Simulation summary

Ga₂LuInO₆ (space group R3); SevenNet-l3i5 (machine-learned potential) (remark: doubtful: the cell and its end members may not have kept one structure); enthalpy of mixing ΔH_mix from the R3 end members GaLuO₃ and GaInO₃ 5.593 meV/atom
Ga4LuIn3O12 (space group R3); HSEsol (remark: doubtful: it includes the strain energy of another functional's geometry); enthalpy of mixing ΔH_mix from the R3 end members GaLuO₃ and GaInO₃ 1.050 meV/atom